Calculated properties

With rev-vdW-DF2, we obtain for an ordered monolayer of the silanetriol C12H28O3Si (O-H* + R-Si(OH)3 → O-Si(OH)2R* + H2O, R = dodecyl) on 4H-SiC(0001), with one OH on each top Si atom (4.88 molecules per nm², 2 per cell) (remark: on the hexagonally stacked one of this polytype's two terraces; the silanes aren't cross-linked) a number of gauche bonds in the tails of 0 per cell, a mean number of bonds to the surface of 1 per molecule and a mean bond length from the molecule's Si to the surface's O of 1.65 Å.

With rev-vdW-DF2, we obtain for an ordered monolayer of the sulfonic acid C12H26O3S (R-SO3H → RSO3* + ½ H2, R = dodecyl) on pristine Mo(110) (4.09 molecules per nm², 2 per cell) a number of gauche bonds in the tails of 0 per cell, a mean number of bonds to the surface of 3 per molecule and a mean bond length from the molecule's O to the surface's Mo of 2.26 Å.

Calculations on an ordered monolayer of the thiol C12H26S (R-SH → RS* + H*, R = dodecyl, H* on a surface anion) on bare rutile TiO2(110) (2.61 molecules per nm², 1 per cell) with rev-vdW-DF2 (remark: sensitive to the slab's thickness) yield a number of gauche bonds in the tails of 0 per cell, a mean number of bonds to the surface of 1 per molecule and a bond length from the molecule's S to the surface's Ti of 2.41 Å.

Calculations on an ordered monolayer of the phosphonic acid C11H23O3P (R-PO(OH)2 → RPO3H* + ½ H2, R = undec-10-enyl) on bare Cu(111) (4.55 molecules per nm², 1 per cell) with rev-vdW-DF2 yield a number of gauche bonds in the tails of 0 per cell, a mean number of bonds to the surface of 2 per molecule and a mean bond length from the molecule's O to the surface's Cu of 2.06 Å.

With rev-vdW-DF2, we obtain for an ordered monolayer of the phosphonic acid C4H11O3P (R-PO(OH)2 → RPO3H* + H*, R = butyl, H* on a surface anion) on bare wurtzite ZnO(10-10) (3.98 molecules per nm², 2 per cell) (remark: a proton has passed between the heads, so the equation gives their average form) a number of gauche bonds in the tails of 0 per cell, a mean number of bonds to the surface of 1.5 per molecule and a mean bond length from the molecule's O to the surface's Zn of 1.93 Å.

Calculations on an ordered monolayer of the alkyne C14H26 (R-C≡CH → RCC* + ½ H2, R = dodecyl) on clean TiN(100) (4.48 molecules per nm², 2 per cell) with rev-vdW-DF2 yield a number of gauche bonds in the tails of 0 per cell, a mean number of bonds to the surface of 1 per molecule and a mean bond length from the molecule's C to the surface's Ti of 2.07 Å.

With rev-vdW-DF2, we obtain for an ordered monolayer of the sulfonic acid C12H26O3S (R-SO3H → RSO3* + H*, R = dodecyl, H* on a surface anion) on clean Cu₂O(111) (3.23 molecules per nm², 1 per cell) (remark: a non-stoichiometric surface may be more stable; includes a rearrangement of the surface) a number of gauche bonds in the tails of 0 per cell, a mean number of bonds to the surface of 1 per molecule and a bond length from the molecule's O to the surface's Cu of 1.86 Å.

With rev-vdW-DF2, we obtain for an ordered monolayer of the carboxylic acid C12H24O3 (R-COOH → RCOO* + H*, R = 11-hydroxyundecyl, H* on a surface anion) on Al₂O₃(0001) (α phase, clean surface) (2.56 molecules per nm², 1 per cell) a number of gauche bonds in the tails of 0 per cell, a mean number of bonds to the surface of 2 per molecule and a mean bond length from the molecule's O to the surface's Al of 1.88 Å.

Calculations on an ordered monolayer of the alcohol C4H10O (R-OH → RO* + ½ H2, R = butyl) on bare Co(0001) (3.81 molecules per nm², 1 per cell) with rev-vdW-DF2 yield a number of gauche bonds in the tails of 0 per cell, a mean number of bonds to the surface of 3 per molecule and a mean bond length from the molecule's O to the surface's Co of 1.99 Å.

With rev-vdW-DF2, we obtain for an ordered monolayer of the alcohol C12H26O (R-OH → RO* + H*, R = dodecyl, H* on a surface anion) on bare m-HfO₂(-111) surface (4.58 molecules per nm², 2 per cell) (remark: protons moved, so the layer isn't quite the equation's product) a number of gauche bonds in the tails of 0 per cell, a mean number of bonds to the surface of 1 per molecule and a mean bond length from the molecule's O to the surface's Hf of 2.17 Å.

With rev-vdW-DF2, we obtain for an ordered monolayer of the thiol C18H38S (R-SH → RS* + ½ H2, R = octadecyl) on bare Ag(111) (5.56 molecules per nm², 2 per cell) (remark: without the metal adatoms that real thiolates bind) a number of gauche bonds in the tails of 0 per cell, a mean number of bonds to the surface of 2.5 per molecule and a mean bond length from the molecule's S to the surface's Ag of 2.55 Å.

Calculations on an ordered monolayer of the silanetriol C10H7F17O3Si (O-H* + R-Si(OH)3 → O-Si(OH)2R* + H2O, R = 1H,1H,2H,2H-perfluorodecyl) on α-SiO₂(0001) (quartz) bearing 9.7 geminal Si-OH groups per nm² (3.25 molecules per nm², 2 per cell) with rev-vdW-DF2 (remark: the silanes aren't cross-linked) yield a number of gauche bonds in the tails of 1 per cell, a mean number of bonds to the surface of 1 per molecule and a mean bond length from the molecule's Si to the surface's O of 1.71 Å.

With rev-vdW-DF2, we obtain for an ordered monolayer of the alkene C20H40 (Ge-H* + R-CH=CH2 → Ge-CH2CH2R*, R = octadecyl) on dimerized Ge(100)-(2×1) with each dimer atom's dangling bond saturated by one H (3.13 molecules per nm², 1 per cell) a number of gauche bonds in the tails of 0 per cell, a mean number of bonds to the surface of 1 per molecule and a bond length from the molecule's C to the surface's Ge of 2.00 Å.

With rev-vdW-DF2, we obtain for an ordered monolayer of the carboxylic acid C9H18O2 (R-COOH → RCOO* + ½ H2, R = octyl) on pristine Ru(0001) (5.29 molecules per nm², 1 per cell) a number of gauche bonds in the tails of 0 per cell, a mean number of bonds to the surface of 2 per molecule and a mean bond length from the molecule's O to the surface's Ru of 2.10 Å.

Calculations on an ordered monolayer of the thiol C8H18S (R-SH → RS* + ½ H2, R = octyl) on pristine Ta(110) (4.35 molecules per nm², 1 per cell) with rev-vdW-DF2 yield a number of gauche bonds in the tails of 0 per cell, a mean number of bonds to the surface of 4 per molecule and a mean bond length from the molecule's S to the surface's Ta of 2.59 Å.

Calculations on an ordered monolayer of the thiol C12H26S (R-SH → RS* + H*, R = dodecyl, H* on a surface anion) on bare rutile SnO2(110) (4.66 molecules per nm², 2 per cell) with rev-vdW-DF2 (remark: sensitive to the slab's thickness; the slab's gap closes, so charge may pass between its sides) yield a number of gauche bonds in the tails of 0 per cell, a mean number of bonds to the surface of 1 per molecule and a mean bond length from the molecule's S to the surface's Sn of 2.55 Å.

Calculations on an ordered monolayer of the thiol C10H5F17S (R-SH → RS* + ½ H2, R = 1H,1H,2H,2H-perfluorodecyl) on pristine W(110) (3.54 molecules per nm², 1 per cell) with rev-vdW-DF2 yield a number of gauche bonds in the tails of 0 per cell, a mean number of bonds to the surface of 3 per molecule and a mean bond length from the molecule's S to the surface's W of 2.47 Å.

With rev-vdW-DF2, we obtain for an ordered monolayer of the thiol C4H10S (R-SH → RS* + ½ H2, R = butyl) on bare Pt(111) (4.28 molecules per nm², 2 per cell) a number of gauche bonds in the tails of 0 per cell, a mean number of bonds to the surface of 2 per molecule and a mean bond length from the molecule's S to the surface's Pt of 2.31 Å.

Calculations on an ordered monolayer of the alkyne C20H38 (Si-H* + R-C≡CH → Si-CH=CHR*, R = octadecyl) on (111)-oriented silicon passivated with one hydrogen atom on each topmost atom (5.21 molecules per nm², 2 per cell) with rev-vdW-DF2 yield a number of gauche bonds in the tails of 0 per cell, a mean number of bonds to the surface of 1 per molecule and a mean bond length from the molecule's C to the surface's Si of 1.88 Å.